Computed values

Compound & Symmetry & System & Functional & Result \\
\hline
NaK$_{3}$TeSeO$_{6}$ & #143 & - & PBEsol & mean electronic dielectric constant ε$_{∞}$ 2.908; long-wavelength index of refraction (isotropic average) 1.705; double refraction (n$_{e}$ − n$_{o}$) -0.067 \\
TaTi2Se6 & - & P substituting for Se (next to 3 Ti) in a sheet, 5.56% P & r²SCAN & D(E) averaged from about 0.4 eV below to about 0.4 eV above E$_{F}$ 0.380 states/eV per atom \\